Simulation summary

crystal & symmetry & functional & formation energy [eV/atom] \\
\hline
orthorhombic TiIrPtAu & Pmmm & vdW-DF3-opt1 & -0.58 \\
monoclinic Ge$_{2}$BiAsSe$_{5}$ & Cm & GGA-PBEsol & -0.19 \\